DFT results

Cu3SbSe4 in I-42m
functional: HSE06 hybrid DFT
remark: doubtful: the average over energy may be far from the value at the Fermi level itself, and can even change the other way
N(E) within ~0.4 eV of EF: 0.117 states/eV per atom

Ta2NbSi3C6 in P3m1, substitutional Ge on the C site (site 6 of 6), 1 in 24
functional: HSE06 hybrid DFT
N(E) within ~0.4 eV of EF: 0.154 states/eV per atom

Sc-In compound Sc7In in Fm-3m, substitutional Hf on the Sc site (next to 2 In and 10 Sc), 1 in 28
functional: HSE06 hybrid DFT
remark: doubtful: the average over energy may be far from the value at the Fermi level itself, and can even change the other way
N(E) within ~0.4 eV of EF: 0.890 states/eV per atom

Ag-Cu-Al compound Ag3Cu2Al in P3m1
functional: GGA-PBEsol
N(E) within ~0.4 eV of EF: 0.285 states/eV per atom